First-principles data

Calculations on cubic MgLuCu<sub>2</sub> (Fm-3m) with PET-OMat-S (machine-learned potential) yield an E<sub>form</sub> of -0.2 eV atom⁻¹.
With PET-MAD-S 1.6 (machine-learned potential), we obtain for trigonal Ga<sub>3</sub>B<sub>3</sub>N<sub>4</sub>P<sub>2</sub> (P3m1) (remark: doubtful: it includes the strain energy of another functional's geometry) an E<sub>form</sub> of -0.3 eV atom⁻¹.
Calculations on triclinic Ga<sub>2</sub>TeSe<sub>2</sub> (P1) with HSE06 yield an E<sub>form</sub> of -0.6 eV atom⁻¹.
Calculations on CuPdNi2Al2 (Amm2) with HSE06 (remark: doubtful: it includes the strain energy of another functional's geometry) yield an E<sub>form</sub> of -0.5 eV atom⁻¹.
Calculations on Ta4InSnC2 (P-6m2) with HSE06 yield an E<sub>form</sub> of -0.5 eV atom⁻¹.
Calculations on cubic CsNaMnH<sub>6</sub> (F-43m) with MACE-MPA-0 (machine-learned potential) yield an E<sub>form</sub> of -0.1 eV atom⁻¹.
Experimentally, VO (Fm-3m) has a formation enthalpy of -2.168 eV/atom (298 K). Calculations on tetragonal VO (vanadium monoxide) (I-4m2) with RPA@r²SCAN yield an E<sub>form</sub> of -1.7 eV atom⁻¹.
With TM, we obtain for monoclinic AgCdInSe<sub>3</sub> (Cc) (remark: doubtful: it includes the strain energy of another functional's geometry) an E<sub>form</sub> of -0.4 eV atom⁻¹.
Calculations on monoclinic ZrSnPtTe<sub>6</sub> (Cm) with MACE-MPA-0 (machine-learned potential) yield an E<sub>form</sub> of -0.5 eV atom⁻¹.
With SevenNet-0 (machine-learned potential), we obtain for cubic Rb<sub>4</sub>Ta<sub>3</sub>NbO<sub>12</sub> (Im-3m) an E<sub>form</sub> of -2.5 eV atom⁻¹.
Calculations on triclinic MgHgZn<sub>2</sub>Te<sub>2</sub>Se<sub>2</sub> (P1) with HSE06 yield an E<sub>form</sub> of -0.7 eV atom⁻¹.
Calculations on trigonal Mn<sub>2</sub>Fe<sub>5</sub>Co (P3m1) with RPA@PBEsol (remark: doubtful: it includes the strain energy of another functional's geometry) yield an E<sub>form</sub> of 0.2 eV atom⁻¹.
With N12, we obtain for trigonal Ga<sub>5</sub>Al<sub>3</sub>Se<sub>7</sub>S (P3m1) (remark: doubtful: it includes the strain energy of another functional's geometry) an E<sub>form</sub> of -0.6 eV atom⁻¹.
With HSE06, we obtain for tetragonal CaPdAl<sub>6</sub> (P4/mmm) (remark: doubtful: it includes the strain energy of another functional's geometry) an E<sub>form</sub> of -0.4 eV atom⁻¹.
Calculations on orthorhombic KNaMgCdBi<sub>2</sub> (Pmm2) with SCAN+rVV10 (remark: doubtful: it includes the strain energy of another functional's geometry) yield an E<sub>form</sub> of -0.4 eV atom⁻¹.
Calculations on Zn2MnPN4 (Amm2) with PBEsol yield an E<sub>form</sub> of -0.4 eV atom⁻¹.
Calculations on triclinic C<sub>6</sub>H<sub>4</sub>ClN<sub>3</sub> (P-1) with rVV10 yield an E<sub>form</sub> of 0.0 eV atom⁻¹.
Calculations on hexagonal Hf<sub>2</sub>Se (dihafnium selenide) (P6<sub>3</sub>/mmc) with RPA@r²SCAN yield an E<sub>form</sub> of -0.9 eV atom⁻¹.
With r²SCAN+rVV10, we obtain for monoclinic PdPtSn<sub>2</sub>S<sub>6</sub> (Cm) an E<sub>form</sub> of -0.5 eV atom⁻¹.
With SCAN, we obtain for cubic NbCo<sub>2</sub>Si (Fm-3m) an E<sub>form</sub> of -0.4 eV atom⁻¹.
Calculations on trigonal CaMgAg<sub>2</sub>Al<sub>2</sub> (P-3m1) with LDA (remark: doubtful: it includes the strain energy of another functional's geometry) yield an E<sub>form</sub> of -0.3 eV atom⁻¹.
Calculations on tetragonal Ca<sub>5</sub>Mn<sub>5</sub>O<sub>13</sub> (P4/m) with r2SCAN (remark: not the ground state) yield an E<sub>form</sub> of -2.6 eV atom⁻¹.
With PBEsol, we obtain for trigonal SrMnWO<sub>6</sub> (P312) an E<sub>form</sub> of -2.4 eV atom⁻¹.
Calculations on CuGa4AlTe8 (P-42m) with rVV10 (remark: doubtful: it includes the strain energy of another functional's geometry) yield an E<sub>form</sub> of -0.3 eV atom⁻¹.
Calculations on hexagonal Cr<sub>4</sub>Al<sub>23</sub> (P6<sub>3</sub>/mmc) with HSE06 (remark: doubtful: it includes the strain energy of another functional's geometry) yield an E<sub>form</sub> of 0.0 eV atom⁻¹.
With HSE06, we obtain for hexagonal ordered Zr<sub>0.75</sub>Ti<sub>0.25</sub>Sb (P-6m2) (P-6m2 ordering, 50% unlike pairs) (remark: doubtful: it includes the strain energy of another functional's geometry) an E<sub>form</sub> of -0.7 eV atom⁻¹.
Calculations on tetragonal CsRb<sub>2</sub>TcO<sub>4</sub> (I-42m) with r2SCAN (remark: doubtful: the cells may be in different spin or electronic states, so their differences needn't come from the stated change) yield an E<sub>form</sub> of -1.7 eV atom⁻¹.
With rSCAN, we obtain for tetragonal V<sub>2</sub>Rh (I4/mmm) (remark: doubtful: it includes the strain energy of another functional's geometry) an E<sub>form</sub> of -0.3 eV atom⁻¹.
With r2SCAN, we obtain for Cu5SnPb (P4/mmm) an E<sub>form</sub> of 0.2 eV atom⁻¹.
With rSCAN, we obtain for BiSbSe3 (C2/m) (remark: doubtful: it includes the strain energy of another functional's geometry) an E<sub>form</sub> of 0.0 eV atom⁻¹.
With LDA, we obtain for cubic ZrRuCoAl (F-43m) an E<sub>form</sub> of -0.6 eV atom⁻¹.
Calculations on tetragonal Nb<sub>4</sub>CrOsB<sub>4</sub> (P4/m) with PBEsol yield an E<sub>form</sub> of -0.7 eV atom⁻¹.